First-principles data

We ran PBEsol on Ga5Al3As8 (R3m) (R3m order with 25% unlike pairs) and found that its ΔE relative to the R3m ordered structure (38% unlike pairs) is -0.740 meV per atom. We ran PET-OMAD-S (machine-learned potential) on ordered In₀.₃₇₅Ga₀.₆₂₅As (R3m, no. 160) (R3m ordered phase, 12% dissimilar pairs) and found that its ΔE relative to the R3m ordered structure (38% unlike pairs) is -0.212 meV per atom.